tetragonal silver cadmium tin telluride Ag2CdSnTe4 in No. 82, temperature: 300, mass of: Sn, mass: 28.1
functional: Boltzmann equation in r2SCAN, with Sn's mass set to 28.1
mean lattice thermal conductivity at 300 K by the Boltzmann equation in r2SCAN, with one element's mass changed: 1.29 W/(m K)
lattice thermal conductivity in its best direction at 300 K by the Boltzmann equation in r2SCAN, with one element's mass changed: 1.29 W/(m K)
lattice thermal conductivity in its worst direction at 300 K by the Boltzmann equation in r2SCAN, with one element's mass changed: 1.29 W/(m K)
ratio of the best direction's lattice thermal conductivity to the worst's at 300 K by the Boltzmann equation in r2SCAN, with one element's mass changed: 1.00
mean lattice thermal conductivity with one isotope of each element at 300 K by the Boltzmann equation in r2SCAN, with one element's mass changed: 1.30 W/(m K)
mean width of the phonons, as a share of their frequency, at 300 K by the Boltzmann equation in r2SCAN, with one element's mass changed: 5.02 %

tetragonal LaMnOSb in No. 129, temperature: 300, mass of: Sb, mass: 74.9
functional: Boltzmann equation in r2SCAN, with Sb's mass set to 74.9
remark: without scattering by spins
mean lattice thermal conductivity at 300 K by the Boltzmann equation in r2SCAN, with one element's mass changed: 7.01 W/(m K)
lattice thermal conductivity in its best direction at 300 K by the Boltzmann equation in r2SCAN, with one element's mass changed: 8.50 W/(m K)
lattice thermal conductivity in its worst direction at 300 K by the Boltzmann equation in r2SCAN, with one element's mass changed: 4.04 W/(m K)
ratio of the best direction's lattice thermal conductivity to the worst's at 300 K by the Boltzmann equation in r2SCAN, with one element's mass changed: 2.11
mean lattice thermal conductivity with one isotope of each element at 300 K by the Boltzmann equation in r2SCAN, with one element's mass changed: 7.02 W/(m K)
lattice thermal conductivity along a at 300 K by the Boltzmann equation in r2SCAN, with one element's mass changed: 8.50 W/(m K)

orthorhombic thallium indium sulfide TlIn3S3 in No. 58, temperature: 300, mass of: Tl, mass: 114.8
functional: Boltzmann equation in r2SCAN+rVV10, with Tl's mass set to 114.8
mean lattice thermal conductivity at 300 K by the Boltzmann equation in r2SCAN, with one element's mass changed: 1.42 W/(m K)
lattice thermal conductivity in its best direction at 300 K by the Boltzmann equation in r2SCAN, with one element's mass changed: 2.28 W/(m K)
lattice thermal conductivity in its worst direction at 300 K by the Boltzmann equation in r2SCAN, with one element's mass changed: 0.79 W/(m K)
ratio of the best direction's lattice thermal conductivity to the worst's at 300 K by the Boltzmann equation in r2SCAN, with one element's mass changed: 2.87
mean lattice thermal conductivity with one isotope of each element at 300 K by the Boltzmann equation in r2SCAN, with one element's mass changed: 1.43 W/(m K)
mean width of the phonons, as a share of their frequency, at 300 K by the Boltzmann equation in r2SCAN, with one element's mass changed: 2.47 %

OsAl2 in I4/mmm, temperature: 300, mass of: Al, mass: 9.0
functional: Boltzmann equation in r2SCAN, with Al's mass set to 9
mean lattice thermal conductivity at 300 K by the Boltzmann equation in r2SCAN, with one element's mass changed: 37.35 W/(m K)
lattice thermal conductivity in its best direction at 300 K by the Boltzmann equation in r2SCAN, with one element's mass changed: 39.52 W/(m K)
lattice thermal conductivity in its worst direction at 300 K by the Boltzmann equation in r2SCAN, with one element's mass changed: 33.00 W/(m K)
ratio of the best direction's lattice thermal conductivity to the worst's at 300 K by the Boltzmann equation in r2SCAN, with one element's mass changed: 1.20
mean lattice thermal conductivity with one isotope of each element at 300 K by the Boltzmann equation in r2SCAN, with one element's mass changed: 39.85 W/(m K)
mean width of the phonons, as a share of their frequency, at 300 K by the Boltzmann equation in r2SCAN, with one element's mass changed: 0.83 %